We ran transition-state theory on ωB97M-V//PBE0-D3(BJ) on the gas-phase reaction Ir(MeCp)(CO)2 + NH3 → Ir(NH2)(CO)2 + MeCpH (remark: not checked against measurements; the saddle lies below the separated products; the barrier from the reactants' complex may be much higher) and found that its log10(k′/s⁻¹), with k′ the pseudo-first-order rate constant at 100 Pa co-reactant and 200 °C is -12.3, its log10(k′/s⁻¹), with k′ the pseudo-first-order rate constant at 100 Pa co-reactant and 300 °C is -9.8 and its log10(k′/s⁻¹), with k′ the pseudo-first-order rate constant at 100 Pa co-reactant and 400 °C is -8.1.
When the gas-phase reaction TiCl4 + H2O → TiCl3(OH) + HCl is calculated with transition-state theory on PBE0-D3(BJ) (remark: not checked against measurements; the barrier from the reactants' complex may be much higher), the log10(k′/s⁻¹), with k′ the pseudo-first-order rate constant at 100 Pa co-reactant and 200 °C is -0.8, the log10(k′/s⁻¹), with k′ the pseudo-first-order rate constant at 100 Pa co-reactant and 300 °C is -0.1 and the log10(k′/s⁻¹), with k′ the pseudo-first-order rate constant at 100 Pa co-reactant and 400 °C is 0.5.
We ran transition-state theory on ωB97M-V//PBE0-D3(BJ) on the gas-phase reaction AsH3 + HF → AsH2F + H2 (remark: not checked against measurements; the barrier from the reactants' complex may be much higher) and found that its log10(k′/s⁻¹), with k′ the pseudo-first-order rate constant at 100 Pa co-reactant and 200 °C is -20.5, its log10(k′/s⁻¹), with k′ the pseudo-first-order rate constant at 100 Pa co-reactant and 300 °C is -16.2 and its log10(k′/s⁻¹), with k′ the pseudo-first-order rate constant at 100 Pa co-reactant and 400 °C is -13.2.
We ran transition-state theory on ωB97M(2)//ωB97M-V on the gas-phase reaction Mo(NMe2)4 + HF → MoF(NMe2)3 + HNMe2 (remark: not checked against measurements; the reactants first form a complex; a lower saddle may have been missed; the barrier from the reactants' complex may be much higher; at the collision or kT/h limit) and found that its log10(k′/s⁻¹), with k′ the pseudo-first-order rate constant at 100 Pa co-reactant and 200 °C is 6.9.
When the gas-phase reaction Y(Me-amd)3 + H2O → Y(OH)(Me-amd)2 + HMe-amd (Me-amd: N,N'-dimethylacetamidinato) is calculated with transition-state theory on ωB97M(2)//PBE0-D3(BJ) (remark: not checked against measurements; the saddle lies below the separated products; the reactants first form a complex; the barrier from the reactants' complex may be much higher), the log10(k′/s⁻¹), with k′ the pseudo-first-order rate constant at 100 Pa co-reactant and 200 °C is 6.5, the log10(k′/s⁻¹), with k′ the pseudo-first-order rate constant at 100 Pa co-reactant and 300 °C is 6.3 and the log10(k′/s⁻¹), with k′ the pseudo-first-order rate constant at 100 Pa co-reactant and 400 °C is 5.6.
When the gas-phase reaction P(OMe)3 + H2O → P(OH)(OMe)2 + MeOH is calculated with transition-state theory on ωB97M(2)//PBE0-D3(BJ) (remark: not checked against measurements; the barrier from the reactants' complex may be much higher), the log10(k′/s⁻¹), with k′ the pseudo-first-order rate constant at 100 Pa co-reactant and 200 °C is -15.8, the log10(k′/s⁻¹), with k′ the pseudo-first-order rate constant at 100 Pa co-reactant and 300 °C is -12.7 and the log10(k′/s⁻¹), with k′ the pseudo-first-order rate constant at 100 Pa co-reactant and 400 °C is -10.5.
We ran transition-state theory on PBE0-D3(BJ) on the gas-phase reaction AlI3 + HF → AlFI2 + HI (remark: not checked against measurements; the saddle lies below the separated products; the reactants first form a complex; the barrier from the reactants' complex may be much higher) and found that its log10(k′/s⁻¹), with k′ the pseudo-first-order rate constant at 100 Pa co-reactant and 200 °C is 6.4, its log10(k′/s⁻¹), with k′ the pseudo-first-order rate constant at 100 Pa co-reactant and 300 °C is 5.8 and its log10(k′/s⁻¹), with k′ the pseudo-first-order rate constant at 100 Pa co-reactant and 400 °C is 5.5.
When the gas-phase reaction Nb(OEt)5 + HF → NbF(OEt)4 + EtOH is calculated with transition-state theory on ωB97M(2)//PBE0-D3(BJ) (remark: not checked against measurements; the reactants first form a complex; a lower saddle may have been missed; the barrier from the reactants' complex may be much higher), the log10(k′/s⁻¹), with k′ the pseudo-first-order rate constant at 100 Pa co-reactant and 200 °C is 5.2, the log10(k′/s⁻¹), with k′ the pseudo-first-order rate constant at 100 Pa co-reactant and 300 °C is 4.7 and the log10(k′/s⁻¹), with k′ the pseudo-first-order rate constant at 100 Pa co-reactant and 400 °C is 4.3.
When the gas-phase reaction Zr(OiPr)4 + HF → ZrF(OiPr)3 + iPrOH is calculated with transition-state theory on PBE0-D3(BJ) (remark: not checked against measurements; the reactants first form a complex; the barrier from the reactants' complex may be much higher), the log10(k′/s⁻¹), with k′ the pseudo-first-order rate constant at 100 Pa co-reactant and 200 °C is 6.3, the log10(k′/s⁻¹), with k′ the pseudo-first-order rate constant at 100 Pa co-reactant and 300 °C is 5.5 and the log10(k′/s⁻¹), with k′ the pseudo-first-order rate constant at 100 Pa co-reactant and 400 °C is 4.9.
When the gas-phase reaction Ga(acac) + H2O → Ga(OH) + Hacac (acac: acetylacetonato) is calculated with transition-state theory on CCSD(T)//ωB97M-V (remark: not checked against measurements; the saddle lies below the separated products; the barrier from the reactants' complex may be much higher), the log10(k′/s⁻¹), with k′ the pseudo-first-order rate constant at 100 Pa co-reactant and 200 °C is 0.3, the log10(k′/s⁻¹), with k′ the pseudo-first-order rate constant at 100 Pa co-reactant and 300 °C is 0.7 and the log10(k′/s⁻¹), with k′ the pseudo-first-order rate constant at 100 Pa co-reactant and 400 °C is 1.0.
We ran transition-state theory on ωB97M(2)//PBE0-D3(BJ) on the gas-phase reaction BH3 + HF → BH2F + H2 (remark: not checked against measurements; the barrier from the reactants' complex may be much higher) and found that its log10(k′/s⁻¹), with k′ the pseudo-first-order rate constant at 100 Pa co-reactant and 200 °C is -0.9, its log10(k′/s⁻¹), with k′ the pseudo-first-order rate constant at 100 Pa co-reactant and 300 °C is -0.1 and its log10(k′/s⁻¹), with k′ the pseudo-first-order rate constant at 100 Pa co-reactant and 400 °C is 0.4.
When the gas-phase reaction B(NEtMe)3 + H2S → B(NEtMe)2(SH) + HNEtMe is calculated with transition-state theory on ωB97M(2)//PBE0-D3(BJ) (remark: not checked against measurements; the barrier from the reactants' complex may be much higher), the log10(k′/s⁻¹), with k′ the pseudo-first-order rate constant at 100 Pa co-reactant and 200 °C is -6.4, the log10(k′/s⁻¹), with k′ the pseudo-first-order rate constant at 100 Pa co-reactant and 300 °C is -4.9 and the log10(k′/s⁻¹), with k′ the pseudo-first-order rate constant at 100 Pa co-reactant and 400 °C is -3.8.
When the gas-phase reaction SnBr4 + HF → SnFBr3 + HBr is calculated with transition-state theory on r2SCAN-D4//PBE0-D3(BJ) (remark: not checked against measurements; the barrier from the reactants' complex may be much higher), the log10(k′/s⁻¹), with k′ the pseudo-first-order rate constant at 100 Pa co-reactant and 200 °C is -2.6, the log10(k′/s⁻¹), with k′ the pseudo-first-order rate constant at 100 Pa co-reactant and 300 °C is -1.5 and the log10(k′/s⁻¹), with k′ the pseudo-first-order rate constant at 100 Pa co-reactant and 400 °C is -0.8.
We ran transition-state theory on r2SCAN-D4//PBE0-D3(BJ) on the gas-phase reaction Zr(NEtMe)4 + H2S → Zr(NEtMe)3(SH) + HNEtMe (remark: not checked against measurements; the barrier from the reactants' complex may be much higher) and found that its log10(k′/s⁻¹), with k′ the pseudo-first-order rate constant at 100 Pa co-reactant and 200 °C is 2.4, its log10(k′/s⁻¹), with k′ the pseudo-first-order rate constant at 100 Pa co-reactant and 300 °C is 2.3 and its log10(k′/s⁻¹), with k′ the pseudo-first-order rate constant at 100 Pa co-reactant and 400 °C is 2.2.
We ran transition-state theory on CCSD(T)//PBE0-D3(BJ) on the gas-phase reaction PdCp(allyl) + H2 → PdCpH + propene (remark: not checked against measurements; the saddle lies below the separated products; oxidative addition wasn't searched) and found that its log10(k′/s⁻¹), with k′ the pseudo-first-order rate constant at 100 Pa co-reactant and 200 °C is -10.3, its log10(k′/s⁻¹), with k′ the pseudo-first-order rate constant at 100 Pa co-reactant and 300 °C is -7.8 and its log10(k′/s⁻¹), with k′ the pseudo-first-order rate constant at 100 Pa co-reactant and 400 °C is -5.9.
When the gas-phase reaction Ti(OEt)4 + HF → TiF(OEt)3 + EtOH is calculated with transition-state theory on ωB97M-V//PBE0-D3(BJ) (remark: not checked against measurements; the reactants first form a complex; the barrier from the reactants' complex may be much higher), the log10(k′/s⁻¹), with k′ the pseudo-first-order rate constant at 100 Pa co-reactant and 200 °C is 4.9, the log10(k′/s⁻¹), with k′ the pseudo-first-order rate constant at 100 Pa co-reactant and 300 °C is 4.4 and the log10(k′/s⁻¹), with k′ the pseudo-first-order rate constant at 100 Pa co-reactant and 400 °C is 4.1.